DFT results

| formula | space group | functional | result |
|---|---|---|---|
| RbCo(SO4)2 | C2/m | r2SCAN+U | first-neighbor distance r(S–O) 1.45 Å; first-neighbor distance r(Co–O) 1.97 Å; first-neighbor distance r(Rb–O) 2.97 Å |
| ZrCo2Ge | Fm-3m | r2SCAN | first-neighbor distance r(Co–Ge) 2.61 Å; first-neighbor distance r(Co–Zr) 2.61 Å |
| Ni3Ca2 | Immm | r2SCAN | smallest nickel–nickel separation d_min 2.39 Å; first-neighbor distance r(Ca–Ni) 2.93 Å |
| CrCoF5 | Immm | r2SCAN+U | first-neighbor distance r(Cr–F) 1.85 Å; first-neighbor distance r(Co–F) 1.92 Å |
| GaSn | Pmmn | r2SCAN | first-neighbor distance r(Ga–Sn) 2.93 Å |
| NpCe3Na4S8 | R-3m | r2SCAN | first-neighbor distance r(Np–S) 2.83 Å; first-neighbor distance r(Ce–S) 2.86 Å; first-neighbor distance r(Na–S) 2.97 Å |
| FeFr2S2 | Ibam | r2SCAN+rVV10 | first-neighbor distance r(Fe–S) 2.36 Å; first-neighbor distance r(Fr–S) 3.46 Å |
| Pd6SrSb4 | P-6m2 | r2SCAN | first-neighbor distance r(Pd–Sb) 2.64 Å; first-neighbor distance r(Sr–Sb) 3.31 Å |
| V3Mg4CaO12 | Cc | r2SCAN+U | first-neighbor distance r(V–O) 1.71 Å; first-neighbor distance r(Mg–O) 2.01 Å; first-neighbor distance r(Ca–O) 2.29 Å |
| AlMn3Li2O8 | C2/m | r2SCAN+U | first-neighbor distance r(Mn–O) 1.89 Å; first-neighbor distance r(Al–O) 1.90 Å; first-neighbor distance r(Li–O) 1.91 Å |
| BiPd2Ba2 | C2/c | r2SCAN+rVV10 | smallest palladium–palladium separation d_min 2.78 Å; first-neighbor distance r(Pd–Bi) 2.89 Å; first-neighbor distance r(Ba–Pd) 3.23 Å |
| MoV2Nb | P4/mmm | r2SCAN | first-neighbor distance r(V–Mo) 2.65 Å; first-neighbor distance r(Nb–V) 2.74 Å |
| PaBaK2Te4 | P2/m | r2SCAN+rVV10 | first-neighbor distance r(Pa–Te) 3.07 Å; first-neighbor distance r(Ba–Te) 3.41 Å; first-neighbor distance r(K–Te) 3.43 Å |
| RaAsS3 | P21/c | r2SCAN+rVV10 | first-neighbor distance r(As–S) 2.15 Å; first-neighbor distance r(Ra–S) 3.32 Å |
| PuLaRb2Se4 | P2/m | r2SCAN+rVV10 | first-neighbor distance r(Pu–Se) 2.96 Å; first-neighbor distance r(La–Se) 3.01 Å; first-neighbor distance r(Rb–Se) 3.42 Å |
| AgBaP3O9 | P212121 | r2SCAN | first-neighbor distance r(P–O) 1.48 Å; first-neighbor distance r(Ag–O) 2.36 Å; first-neighbor distance r(Ba–O) 2.71 Å |
| Sn3As2Se6 | P-3 | r2SCAN+rVV10 | first-neighbor distance r(As–Se) 2.42 Å; first-neighbor distance r(Sn–Se) 2.96 Å |
| Gd2RuPt | P4/mmm | r2SCAN | first-neighbor distance r(Gd–Ru) 2.98 Å; first-neighbor distance r(Gd–Pt) 3.03 Å |
| In4NiCoSc2 | Amm2 | r2SCAN | first-neighbor distance r(Co–In) 2.62 Å; first-neighbor distance r(Ni–In) 2.62 Å; first-neighbor distance r(Sc–Ni) 2.81 Å; first-neighbor distance r(Sc–Co) 2.87 Å |
| Zn3Ag4Mg2 | C2/m | r2SCAN | smallest zinc–zinc separation d_min 2.63 Å; first-neighbor distance r(Ag–Zn) 2.69 Å; first-neighbor distance r(Mg–Ag) 2.76 Å |
| BiGa2Ag2 | P4/mbm | r2SCAN | first-neighbor distance r(Ag–Ga) 2.81 Å; first-neighbor distance r(Ag–Bi) 3.14 Å |
| TaV5 | P63/mmc | r2SCAN | smallest vanadium–vanadium separation d_min 2.43 Å; first-neighbor distance r(Ta–V) 2.87 Å |
| MnSn3Br8 | R-3m | r2SCAN+U+rVV10 | first-neighbor distance r(Mn–Br) 2.73 Å; first-neighbor distance r(Sn–Br) 2.96 Å |
| CuCaSbTe3 | P21/m | r2SCAN+rVV10 | first-neighbor distance r(Cu–Te) 2.61 Å; first-neighbor distance r(Sb–Te) 3.00 Å; first-neighbor distance r(Ca–Te) 3.20 Å |